crystal & symmetry & system & theory & remark & result \\
\hline
Ag2Cu & P4/mmm & neutral N interstitial, 24-atom cell & r2SCAN & - & largest shift of a host atom 0.500 Å \\
La₄Y₄Sc & No. 139 & - & r2SCAN+SOC & doubtful: it includes the strain energy of another functional's geometry & energy of formation 0.05 eV per atom \\